the (110) Pd₈AuIn₂ surface in C2/m, no. 12 (7.7 Å film) was studied in r²SCAN, where its work function equals 4.6 eV.
The (110) surface of La2Ni2Ga in Cmmm (11.3 Å film) was studied in rev-vdW-DF2 (remark: doubtful: it includes the strain energy of another functional's geometry), where its surface energy equals 1.3 J/m².
Within r²SCAN, Mg₆Zn₂S₃O₂SeTe₂ in Pmm2, no. 25 is found to have a volume of 22 Å³ per atom.
Neutral V_{Zn} (site 1 of 2) in MgAgZn₂ in I4̄m2, no. 119 (32-atom cell, from the pure elements) was studied in r²SCAN+SOC (remark: doubtful: it includes the strain energy of another functional's geometry), where its formation energy equals 0.8 eV.
the (101̄1) YGa₃ surface in R3̄m, no. 166 (10.4 Å film) was studied in WC, where its density of states within about 0.2 eV of the Fermi level equals 0.412 states/eV per atom.
Within PBEsol+DMFT, Cr substituting for Mn in V3Mn2Fe in P4/mmm (1 in 8) is found to have a largest lasting moment of a d shell in the paramagnet of 0.814 μB and a largest instantaneous moment of a d shell of 2.014 μB.
Within PET-MAD-S 1.6 (machine-learned potential), neutral V_{In} (next to 6 In, 4 Ti and 2 Zr) in ZrTi₂In₅ in I4/mmm, no. 139 (32-atom cell, from the pure elements) is found to have a formation energy of 1.7 eV.
Within HSE, the (010) Y₃RhNi surface in P2₁/m, no. 11 (11.8 Å film) is found to have a density of states within about 0.2 eV of the Fermi level of 0.549 states/eV per atom.